Calculated properties

[DFT-r2SCAN] intermetallic CaRh₆In₅ (Cmmm): density of states at the Fermi energy = 0.22 per eV per atom